Simulation summary

Cr2In4SeS7 (space group Cm, monoclinic)
functional: PET-OMat-S (machine-learned potential)
ΔEf: -0.55 eV per atom

TiPtGa (space group P63/mmc, hexagonal)
functional: DFT-HSE06
remark: doubtful: it includes the strain energy of another functional's geometry
ΔEf: -0.94 eV per atom

Zr5Ti3Co2Ag6 (space group I4mm)
functional: DFT-PBEsol
ΔEf: -0.10 eV per atom

Ti6PtTe2 (space group P-62m, hexagonal)
functional: r²SCAN+SOC
remark: doubtful: it includes the strain energy of another functional's geometry
ΔEf: -0.62 eV per atom